At the r2SCAN meta-GGA level, Zr₂Mg₃Ge (space group #25) shows an average volume per atom of 20.5 A^3/atom.